Si-O scission by OH⁻(aq) in Si(CH2Cl)(CH3)2-OSiH3 (silylated oxide/low-k cluster model), 3 additional explicit H₂O, etchant at 1 mol L⁻¹, associative reaction path by ωB97M-V/SMD//B3LYP-D4 (remark: this method missed its lab check) => in vacuo electronic energy contribution to the free energy of activation at 25 °C -76.2 kJ/mol, continuum solvation contribution to the Gibbs energy of activation at 25 °C 70.3 kJ/mol, zero-point vibrational energy (ZPVE) contribution to the Gibbs energy of activation at 25 °C 11.4 kJ/mol, ΔH‡_thermal (25 °C, excl. ZPE) -3.1 kJ/mol, activation entropy term −TΔS‡ at 25 °C 61.2 kJ/mol
OH⁻-induced splitting of the Sn–O bond in a water-solvated tin silicate cluster (SnF3-OSi(OH)3), 3 more waters included explicitly, 1 mol dm⁻³ etchant, proceeds by hydrolysis by ωB97M-V/SMD//B3LYP-D4 (remark: this method missed its lab check; the metal has fewer neighbors than in many solids, so may react far more easily than its film; the metal may hold too few waters; ωB97M-V's barriers on metals are below measured ones; forms with a further bridge, which can be much lower, were left out) => in vacuo electronic energy contribution to the free energy of activation at 25 °C 3.5 kJ/mol, continuum solvation contribution to the Gibbs energy of activation at 25 °C 52.2 kJ/mol, zero-point vibrational energy (ZPVE) contribution to the Gibbs energy of activation at 25 °C -2.0 kJ/mol, ΔH‡_thermal (25 °C, excl. ZPE) -1.2 kJ/mol, activation entropy term −TΔS‡ at 25 °C 0.6 kJ/mol
cleavage of the In–O bond by H3PO4 in water for the InCl2(H2O)-OIn(OH)2(H2O) cluster model of In2O3, plus 3 explicit H2O, etchant conc. 1 M, route beginning with attachment of the incoming group to the metal by ωB97M-V/SMD//B3LYP-D4 (remark: this method missed its lab check; the metal has fewer neighbors than in many solids, so may react far more easily than its film; the metal may hold too few waters; ωB97M-V's barriers on metals are below measured ones; forms with a further bridge, which can be much lower, were left out) => in vacuo electronic energy contribution to the free energy of activation at 25 °C -82.7 kJ/mol, continuum solvation contribution to the Gibbs energy of activation at 25 °C 118.8 kJ/mol, zero-point vibrational energy (ZPVE) contribution to the Gibbs energy of activation at 25 °C -4.5 kJ/mol, ΔH‡_thermal (25 °C, excl. ZPE) -3.9 kJ/mol, activation entropy term −TΔS‡ at 25 °C 8.4 kJ/mol
Al–N bond scission in Al(OH)2(H2O)-NH2, a molecular model of AlN, via acidic hydrolysis with H3O⁺ in water, 3 more waters included explicitly, 1 mol dm⁻³ etchant, proceeds by hydrolysis by ωB97M-V/SMD//B3LYP-D4 (remark: this method missed its lab check; the metal has fewer neighbors than in many solids, so may react far more easily than its film; the metal may hold too few waters; ωB97M-V's barriers on metals are below measured ones) => in vacuo electronic energy contribution to the free energy of activation at 25 °C 27.9 kJ/mol, continuum solvation contribution to the Gibbs energy of activation at 25 °C 23.7 kJ/mol, zero-point vibrational energy (ZPVE) contribution to the Gibbs energy of activation at 25 °C -10.4 kJ/mol, ΔH‡_thermal (25 °C, excl. ZPE) 1.4 kJ/mol, activation entropy term −TΔS‡ at 25 °C -4.2 kJ/mol
the aqueous cleavage of the Si-N bond of Si(OSi(OH)3)(OH)2-NHSiH3 (a cluster model of nitride with silica on it) by H2PO4⁻, 3 further explicit waters, etchant at 1 mol/L, associative path by ωB97M-V/SMD//B3LYP-D4 (remark: this method missed its lab check; ωB97M-V's Si-N barriers are far below those from measured etch rates) => in vacuo electronic energy contribution to the free energy of activation at 25 °C 139.4 kJ/mol, continuum solvation contribution to the Gibbs energy of activation at 25 °C -104.3 kJ/mol, zero-point vibrational energy (ZPVE) contribution to the Gibbs energy of activation at 25 °C 4.8 kJ/mol, ΔH‡_thermal (25 °C, excl. ZPE) -5.8 kJ/mol, activation entropy term −TΔS‡ at 25 °C 12.5 kJ/mol
cleavage of the Si–Br bond in the Si(SiH3)3–Br cluster model of halogen-etched silicon by OH⁻ in aqueous solution, explicit solvation by 2 extra waters, 1 molar etchant, direct channel, not via an adduct by ωB97M-V/SMD//B3LYP-D4 (remark: this method missed its lab check; rough, as its top isn't a saddle) => in vacuo electronic energy contribution to the free energy of activation at 25 °C -95.4 kJ/mol, continuum solvation contribution to the Gibbs energy of activation at 25 °C 68.6 kJ/mol, zero-point vibrational energy (ZPVE) contribution to the Gibbs energy of activation at 25 °C 8.1 kJ/mol, ΔH‡_thermal (25 °C, excl. ZPE) 0.0 kJ/mol, activation entropy term −TΔS‡ at 25 °C 51.0 kJ/mol
Zr–O bond scission in Zr(OH)3-OZr(OH)3, a molecular model of ZrO2, via acidic hydrolysis with H3O⁺ in water, no further explicit waters, etchant at 1 mol/L, hydrolysis by ωB97M-V/SMD//B3LYP-D4 (remark: this method missed its lab check; the metal has fewer neighbors than in many solids, so may react far more easily than its film; the metal may hold too few waters; with so few waters the barrier may be far off; ωB97M-V's barriers on metals are below measured ones; forms with a further bridge, which can be much lower, were left out) => in vacuo electronic energy contribution to the free energy of activation at 25 °C 101.4 kJ/mol, continuum solvation contribution to the Gibbs energy of activation at 25 °C -34.1 kJ/mol, zero-point vibrational energy (ZPVE) contribution to the Gibbs energy of activation at 25 °C -7.7 kJ/mol, ΔH‡_thermal (25 °C, excl. ZPE) -2.0 kJ/mol, activation entropy term −TΔS‡ at 25 °C 3.4 kJ/mol
aqueous oxidation of the Ge-Ge bond of GeH3-GeH3 (a cluster model of germanium) by H2O2 with HF, +3 explicit H2O, [preassociated etchant] = 1 M, one-step oxidation by ωB97M-V/SMD//B3LYP-D4 (remark: this method missed its lab check; B3LYP-D4 and ωB97M-V disagree, so the saddle may be misplaced; probably too high, as this functional overestimates saddles with a long O-O bond; ωB97M-V's barriers for Ge and SiGe are far above those from measured etch rates) => in vacuo electronic energy contribution to the free energy of activation at 25 °C 123.7 kJ/mol, continuum solvation contribution to the Gibbs energy of activation at 25 °C 7.0 kJ/mol, zero-point vibrational energy (ZPVE) contribution to the Gibbs energy of activation at 25 °C -7.0 kJ/mol, ΔH‡_thermal (25 °C, excl. ZPE) 2.1 kJ/mol, activation entropy term −TΔS‡ at 25 °C 44.5 kJ/mol
aqueous reaction Si(OH)3-NHSiH3 + HF2⁻ (Si–N scission, SiN_x cluster model), 6 additional explicit H₂O, etchant at 1 mol L⁻¹, associative reaction path by ωB97M-V/SMD//B3LYP-D4 (remark: this method missed its lab check; ωB97M-V's Si-N barriers are far below those from measured etch rates) => in vacuo electronic energy contribution to the free energy of activation at 25 °C -10.8 kJ/mol, continuum solvation contribution to the Gibbs energy of activation at 25 °C -8.3 kJ/mol, zero-point vibrational energy (ZPVE) contribution to the Gibbs energy of activation at 25 °C 17.6 kJ/mol, ΔH‡_thermal (25 °C, excl. ZPE) -2.0 kJ/mol, activation entropy term −TΔS‡ at 25 °C 57.8 kJ/mol
aqueous oxidation of the Si-Si bond of Si(BH3⁻)(SiH3)(OH)-SiH3 (a cluster model of silicon with boron) by peracetic acid, one-step oxidation pathway at c_etchant = 1 M, model with 3 additional explicit H₂O by ωB97M-V/SMD//B3LYP-D4 (remark: this method missed its lab check) => in vacuo electronic energy contribution to the free energy of activation at 25 °C 15.3 kJ/mol, continuum solvation contribution to the Gibbs energy of activation at 25 °C 24.6 kJ/mol, zero-point vibrational energy (ZPVE) contribution to the Gibbs energy of activation at 25 °C 2.0 kJ/mol
the aqueous cleavage of the In-P bond of In(OH)2(H2O)-PH2 (a cluster model of InP) by water, no further explicit waters, etchant at 1 mol/L, hydrolysis by ωB97M-V/SMD//B3LYP-D4 (remark: this method missed its lab check; the metal has fewer neighbors than in many solids, so may react far more easily than its film; the metal may hold too few waters; ωB97M-V's barriers on metals are below measured ones) => in vacuo electronic energy contribution to the free energy of activation at 25 °C 68.0 kJ/mol, continuum solvation contribution to the Gibbs energy of activation at 25 °C 17.7 kJ/mol, zero-point vibrational energy (ZPVE) contribution to the Gibbs energy of activation at 25 °C -4.5 kJ/mol, ΔH‡_thermal (25 °C, excl. ZPE) -5.4 kJ/mol, activation entropy term −TΔS‡ at 25 °C 34.1 kJ/mol
the aqueous oxidation of the Si-H bond of Si(SiH3)2(OH)-H (a cluster model of silicon) by H2O2 with HCl, 3 further explicit waters, etchant at 1 mol/L, its parts already together, multistep oxidation by ωB97M-V/SMD//B3LYP-D4 (remark: this method missed its lab check) => in vacuo electronic energy contribution to the free energy of activation at 25 °C 74.1 kJ/mol, continuum solvation contribution to the Gibbs energy of activation at 25 °C -10.6 kJ/mol, zero-point vibrational energy (ZPVE) contribution to the Gibbs energy of activation at 25 °C -6.6 kJ/mol, ΔH‡_thermal (25 °C, excl. ZPE) 4.0 kJ/mol, activation entropy term −TΔS‡ at 25 °C 43.9 kJ/mol
wet-etch step in which aqueous F⁻ breaks the Zr-N bond of Zr(OH)3-NH2 (a surface cluster model of surface-oxidized zirconium nitride), plus 3 explicit H2O, etchant conc. 1 M, route beginning with attachment of the incoming group to the metal by ωB97M-V/SMD//B3LYP-D4 (remark: this method missed its lab check; the metal has fewer neighbors than in many solids, so may react far more easily than its film; the metal may hold too few waters; ωB97M-V's barriers on metals are below measured ones) => in vacuo electronic energy contribution to the free energy of activation at 25 °C -12.5 kJ/mol, continuum solvation contribution to the Gibbs energy of activation at 25 °C 44.6 kJ/mol, zero-point vibrational energy (ZPVE) contribution to the Gibbs energy of activation at 25 °C 2.7 kJ/mol, ΔH‡_thermal (25 °C, excl. ZPE) -3.4 kJ/mol, activation entropy term −TΔS‡ at 25 °C 7.0 kJ/mol
H3PO4-induced splitting of Si(OSiH3)(OH)2-OH (SiO2 model cluster) at its Si–O bond with H3O⁺ as co-reactant under aqueous conditions, 1 M pre-complexed etchant, +3 explicit H2O, associative route by ωB97M-V/SMD//B3LYP-D4 (remark: this method missed its lab check) => in vacuo electronic energy contribution to the free energy of activation at 25 °C -4.7 kJ/mol, continuum solvation contribution to the Gibbs energy of activation at 25 °C -0.2 kJ/mol, zero-point vibrational energy (ZPVE) contribution to the Gibbs energy of activation at 25 °C 14.1 kJ/mol, ΔH‡_thermal (25 °C, excl. ZPE) -2.0 kJ/mol, activation entropy term −TΔS‡ at 25 °C 60.5 kJ/mol
the aqueous oxidation of the Si-Si bond of Si(OH)-Si at a corner of a ten-atom cage cut from silicon and capped with H, as on a (111) face (a cluster model of silicon) by H2O2 with NH3, 3 further explicit waters, etchant at 1 mol/L, its parts already together, multistep oxidation by ωB97M-V/SMD//B3LYP-D4 (remark: this method missed its lab check; rough, as its top isn't a saddle) => in vacuo electronic energy contribution to the free energy of activation at 25 °C 28.0 kJ/mol, continuum solvation contribution to the Gibbs energy of activation at 25 °C -31.5 kJ/mol, zero-point vibrational energy (ZPVE) contribution to the Gibbs energy of activation at 25 °C 5.8 kJ/mol, ΔH‡_thermal (25 °C, excl. ZPE) 1.4 kJ/mol, activation entropy term −TΔS‡ at 25 °C 55.6 kJ/mol
OH⁻-induced splitting of Si(OH)F2-OSiH3 (SiO2 model cluster) at its Si–O bond under aqueous conditions, 4 additional explicit H₂O, etchant at 1 mol L⁻¹, associative reaction path by ωB97M-V/SMD//B3LYP-D4 (remark: this method missed its lab check) => in vacuo electronic energy contribution to the free energy of activation at 25 °C 54.0 kJ/mol, continuum solvation contribution to the Gibbs energy of activation at 25 °C 14.9 kJ/mol, zero-point vibrational energy (ZPVE) contribution to the Gibbs energy of activation at 25 °C -5.9 kJ/mol, ΔH‡_thermal (25 °C, excl. ZPE) -2.6 kJ/mol, activation entropy term −TΔS‡ at 25 °C 4.0 kJ/mol
the aqueous cleavage of the Si-O bond of Si(OH)F2-OSiH3 (a cluster model of SiO2) by H3PO4 with H3O⁺, 3 further explicit waters, etchant at 1 mol/L, its parts already together, associative path by ωB97M-V/SMD//B3LYP-D4 (remark: this method missed its lab check) => in vacuo electronic energy contribution to the free energy of activation at 25 °C 6.2 kJ/mol, continuum solvation contribution to the Gibbs energy of activation at 25 °C -19.6 kJ/mol, zero-point vibrational energy (ZPVE) contribution to the Gibbs energy of activation at 25 °C 17.6 kJ/mol, ΔH‡_thermal (25 °C, excl. ZPE) -3.0 kJ/mol
SiF3-CH=CH2 Si-C bond cleaved by HF2⁻ in water (cluster model of an as-made or plasma-treated low-k film), 3 additional explicit H₂O, etchant at 1 mol L⁻¹, associative reaction path by ωB97M-V/SMD//B3LYP-D4 (remark: this method missed its lab check) => in vacuo electronic energy contribution to the free energy of activation at 25 °C 184.1 kJ/mol, continuum solvation contribution to the Gibbs energy of activation at 25 °C -97.0 kJ/mol, zero-point vibrational energy (ZPVE) contribution to the Gibbs energy of activation at 25 °C -9.7 kJ/mol, ΔH‡_thermal (25 °C, excl. ZPE) -3.1 kJ/mol, activation entropy term −TΔS‡ at 25 °C 9.9 kJ/mol
the aqueous cleavage of the Y-O bond of YF2(H2O)-OY(OH)2(H2O) (a cluster model of Y2O3) by HF2⁻, 3 further explicit waters, etchant at 1 mol/L, a path on which the metal first binds the new group by ωB97M-V/SMD//B3LYP-D4 (remark: this method missed its lab check; another path, with a much lower barrier, may be taken instead; the metal has fewer neighbors than in many solids, so may react far more easily than its film; the metal may hold too few waters; ωB97M-V's barriers on metals are below measured ones; forms with a further bridge, which can be much lower, were left out) => in vacuo electronic energy contribution to the free energy of activation at 25 °C 18.8 kJ/mol, continuum solvation contribution to the Gibbs energy of activation at 25 °C 31.4 kJ/mol, zero-point vibrational energy (ZPVE) contribution to the Gibbs energy of activation at 25 °C -12.0 kJ/mol, ΔH‡_thermal (25 °C, excl. ZPE) 5.2 kJ/mol, activation entropy term −TΔS‡ at 25 °C -14.7 kJ/mol
H3PO4-facilitated splitting of the Si–N linkage of Si(NH2)2F-NH2 (a molecular model of silicon nitride) by water in aqueous media, 3 additional explicit H₂O, etchant at 1 mol L⁻¹, associative reaction path by ωB97M-V/SMD//B3LYP-D4 (remark: this method missed its lab check; another of the molecules may react from a side branch more easily; ωB97M-V's Si-N barriers are far below those from measured etch rates) => in vacuo electronic energy contribution to the free energy of activation at 25 °C 79.7 kJ/mol, continuum solvation contribution to the Gibbs energy of activation at 25 °C -40.3 kJ/mol, zero-point vibrational energy (ZPVE) contribution to the Gibbs energy of activation at 25 °C 6.7 kJ/mol, ΔH‡_thermal (25 °C, excl. ZPE) -3.5 kJ/mol, activation entropy term −TΔS‡ at 25 °C 6.1 kJ/mol
OH⁻-induced splitting of Ge(SiH3)(OH)F-SiH3 (SiGe model cluster) at its Ge–Si bond under aqueous conditions, 3 additional explicit H₂O, etchant at 1 mol L⁻¹, associative reaction path by ωB97M-V/SMD//B3LYP-D4 (remark: this method missed its lab check; ωB97M-V's barriers for Ge and SiGe are far above those from measured etch rates) => in vacuo electronic energy contribution to the free energy of activation at 25 °C 89.3 kJ/mol, continuum solvation contribution to the Gibbs energy of activation at 25 °C 19.7 kJ/mol, zero-point vibrational energy (ZPVE) contribution to the Gibbs energy of activation at 25 °C -18.4 kJ/mol, ΔH‡_thermal (25 °C, excl. ZPE) -0.1 kJ/mol, activation entropy term −TΔS‡ at 25 °C -1.8 kJ/mol
Si(OH)2F–OSi(OH)3 + H2O (aqueous Si–O cleavage, SiO2 cluster model), associative mechanism, in pure water, 4 extra water molecules treated explicitly by ωB97M-V/SMD//B3LYP-D4 (remark: this method missed its lab check) => in vacuo electronic energy contribution to the free energy of activation at 25 °C -34.3 kJ/mol, continuum solvation contribution to the Gibbs energy of activation at 25 °C 7.8 kJ/mol, zero-point vibrational energy (ZPVE) contribution to the Gibbs energy of activation at 25 °C 13.2 kJ/mol, ΔH‡_thermal (25 °C, excl. ZPE) -9.9 kJ/mol, activation entropy term −TΔS‡ at 25 °C 73.4 kJ/mol
aqueous etch step in which water breaks the Si-O bond of the Zr-silicate cluster SiF3-OZr(OH)3 with the aid of H3PO4, 3 additional explicit H₂O, etchant at 1 mol L⁻¹, associative reaction path by ωB97M-V/SMD//B3LYP-D4 (remark: this method missed its lab check; the metal has fewer neighbors than in many solids, so may react far more easily than its film; the metal may hold too few waters; forms with a further bridge, which can be much lower, were left out) => in vacuo electronic energy contribution to the free energy of activation at 25 °C -130.4 kJ/mol, continuum solvation contribution to the Gibbs energy of activation at 25 °C 175.4 kJ/mol, zero-point vibrational energy (ZPVE) contribution to the Gibbs energy of activation at 25 °C -3.1 kJ/mol, ΔH‡_thermal (25 °C, excl. ZPE) -1.2 kJ/mol, activation entropy term −TΔS‡ at 25 °C 2.0 kJ/mol
the aqueous oxidation of the Si-P bond of SiH2(OH)-PH2 (a cluster model of phosphorus-doped silicon) by H2O2 with NH3, 3 further explicit waters, etchant at 1 mol/L, its parts already together, multistep oxidation by ωB97M-V/SMD//B3LYP-D4 (remark: this method missed its lab check) => in vacuo electronic energy contribution to the free energy of activation at 25 °C -8.5 kJ/mol, continuum solvation contribution to the Gibbs energy of activation at 25 °C -1.9 kJ/mol, zero-point vibrational energy (ZPVE) contribution to the Gibbs energy of activation at 25 °C 10.5 kJ/mol, ΔH‡_thermal (25 °C, excl. ZPE) -1.5 kJ/mol, activation entropy term −TΔS‡ at 25 °C 56.3 kJ/mol
H3PO4-induced Si-Br cleavage in Si(SiH3)3-Br (halogen-etched Si cluster model, aqueous), 3 additional explicit H₂O, etchant at 1 mol L⁻¹, associative reaction path by ωB97M-V/SMD//B3LYP-D4 (remark: this method missed its lab check) => in vacuo electronic energy contribution to the free energy of activation at 25 °C -30.9 kJ/mol, continuum solvation contribution to the Gibbs energy of activation at 25 °C -6.6 kJ/mol, zero-point vibrational energy (ZPVE) contribution to the Gibbs energy of activation at 25 °C 6.3 kJ/mol, ΔH‡_thermal (25 °C, excl. ZPE) -1.0 kJ/mol
the aqueous cleavage of the Y-O bond of Y(OH)2(H2O)-OSi(OH)3 (a cluster model of a silicate of Y) by water, 3 further explicit waters, in pure water, hydrolysis by ωB97M-V/SMD//B3LYP-D4 (remark: this method missed its lab check; the metal has fewer neighbors than in many solids, so may react far more easily than its film; the metal may hold too few waters; ωB97M-V's barriers on metals are below measured ones; forms with a further bridge, which can be much lower, were left out) => in vacuo electronic energy contribution to the free energy of activation at 25 °C 80.7 kJ/mol, continuum solvation contribution to the Gibbs energy of activation at 25 °C -49.6 kJ/mol, zero-point vibrational energy (ZPVE) contribution to the Gibbs energy of activation at 25 °C -3.6 kJ/mol, ΔH‡_thermal (25 °C, excl. ZPE) -1.9 kJ/mol, activation entropy term −TΔS‡ at 25 °C 5.2 kJ/mol
the aqueous cleavage of the Si-Ge bond of SiH3-GeH3 (a cluster model of SiGe) by NH2O⁻, 3 further explicit waters, etchant at 1 mol/L, associative path by ωB97M-V/SMD//B3LYP-D4 (remark: this method missed its lab check; ωB97M-V's barriers for Ge and SiGe are far above those from measured etch rates) => in vacuo electronic energy contribution to the free energy of activation at 25 °C -22.4 kJ/mol, continuum solvation contribution to the Gibbs energy of activation at 25 °C 32.2 kJ/mol, zero-point vibrational energy (ZPVE) contribution to the Gibbs energy of activation at 25 °C -9.0 kJ/mol, ΔH‡_thermal (25 °C, excl. ZPE) 3.2 kJ/mol, activation entropy term −TΔS‡ at 25 °C 40.4 kJ/mol
neutral hydrolysis in water of the Ti–O bond in the Ti silicate cluster model Ti(OSiH3)2(OH)–OSiH3, neat H₂O, hydrolytic route, 3 added explicit H₂O by ωB97M-V/SMD//B3LYP-D4 (remark: this method missed its lab check; the metal has fewer neighbors than in many solids, so may react far more easily than its film; the metal may hold too few waters; ωB97M-V's barriers on metals are below measured ones; forms with a further bridge, which can be much lower, were left out) => in vacuo electronic energy contribution to the free energy of activation at 25 °C -13.6 kJ/mol, continuum solvation contribution to the Gibbs energy of activation at 25 °C -3.2 kJ/mol, zero-point vibrational energy (ZPVE) contribution to the Gibbs energy of activation at 25 °C 10.5 kJ/mol, ΔH‡_thermal (25 °C, excl. ZPE) -4.9 kJ/mol, activation entropy term −TΔS‡ at 25 °C 61.4 kJ/mol
oxidation of the Al–P bond in the AlP cluster model AlCl2(H2O)-PH2 by H2O2 in aqueous solution, 1 M etchant, +3 explicit H2O, multi-step oxidation by ωB97M-V/SMD//B3LYP-D4 (remark: this method missed its lab check; probably too high, as this functional overestimates saddles with a long O-O bond; the metal has fewer neighbors than in many solids, so may react far more easily than its film; the metal may hold too few waters; ωB97M-V's barriers on metals are below measured ones) => in vacuo electronic energy contribution to the free energy of activation at 25 °C 62.3 kJ/mol, continuum solvation contribution to the Gibbs energy of activation at 25 °C 17.8 kJ/mol, zero-point vibrational energy (ZPVE) contribution to the Gibbs energy of activation at 25 °C -0.6 kJ/mol, ΔH‡_thermal (25 °C, excl. ZPE) -2.7 kJ/mol, activation entropy term −TΔS‡ at 25 °C 6.5 kJ/mol
Si(OSiH3)2(OH)–OH + H2O (aqueous Si–O cleavage, SiO2 cluster model), associative mechanism, in pure water, 3 extra water molecules treated explicitly by ωB97M-V/SMD//B3LYP-D4 (remark: this method missed its lab check) => in vacuo electronic energy contribution to the free energy of activation at 25 °C 20.5 kJ/mol, continuum solvation contribution to the Gibbs energy of activation at 25 °C -1.6 kJ/mol, zero-point vibrational energy (ZPVE) contribution to the Gibbs energy of activation at 25 °C 15.6 kJ/mol, ΔH‡_thermal (25 °C, excl. ZPE) -7.2 kJ/mol, activation entropy term −TΔS‡ at 25 °C 62.6 kJ/mol
Si–H bond cleavage in the silicon cluster model Si(SiH3)3-H by HF2⁻ in aqueous solution, 6 additional explicit H₂O, etchant at 1 mol L⁻¹, associative reaction path by ωB97M-V/SMD//B3LYP-D4 (remark: this method missed its lab check) => in vacuo electronic energy contribution to the free energy of activation at 25 °C 80.2 kJ/mol, continuum solvation contribution to the Gibbs energy of activation at 25 °C -10.7 kJ/mol, zero-point vibrational energy (ZPVE) contribution to the Gibbs energy of activation at 25 °C -11.0 kJ/mol, ΔH‡_thermal (25 °C, excl. ZPE) 6.7 kJ/mol, activation entropy term −TΔS‡ at 25 °C 39.3 kJ/mol
cleavage of the Ta–O bond by HF in water for the TaO(OH)2-OTaO(OH)2 cluster model of Ta2O5, 1 further explicit water, etchant at 1 M, pathway in which the metal is attacked first by the new group by ωB97M-V/SMD//B3LYP-D4 (remark: this method missed its lab check; the metal has fewer neighbors than in many solids, so may react far more easily than its film; the metal may hold too few waters; ωB97M-V's barriers on metals are below measured ones; forms with a further bridge, which can be much lower, were left out) => in vacuo electronic energy contribution to the free energy of activation at 25 °C 39.3 kJ/mol, continuum solvation contribution to the Gibbs energy of activation at 25 °C 25.2 kJ/mol, zero-point vibrational energy (ZPVE) contribution to the Gibbs energy of activation at 25 °C -5.7 kJ/mol, ΔH‡_thermal (25 °C, excl. ZPE) -1.1 kJ/mol, activation entropy term −TΔS‡ at 25 °C 0.6 kJ/mol